DFT results

formula & case & theory & remark & configuration coordinate displacement ΔQ for the +1/0 transition [amu^½ Å] & largest single-atom relaxation between charge states +1 and 0 [Å] \\
\hline
m-hafnium oxide & $\mathrm{Mo_{i}}$, total spin moment of 1 μB in the +1 charge state and 0 μB in the 0 charge state & DD-r2SCAN & the spin is unsure & 2.54 & 0.14 \\